DFT results

Task: estimate the r²SCAN result for a Zn atom (bonded to 5 O; 3.29 Å from the defect) at an O vacancy holding one H (charge -1; as H on metal; the missing O was bonded to 2 Ga and 1 Zn; nearest metals Zn at 1.4 Å, Ga at 1.4 Å, Ga at 2.0 Å, Zn at 3.4 Å and Zn at 3.7 Å) in amorphous InGaZnO4 quenched at 3 K/ps (remark: such values missed their lab check; a learned potential made the glass; it may ionize in a larger cell; metals trap two of the electrons, and in HSE06 such forms are almost never as stable as charge +1).
Answer: quadrupole coupling C_Q of ⁶⁷Zn -32.8 MHz and field-gradient asymmetry η 0.40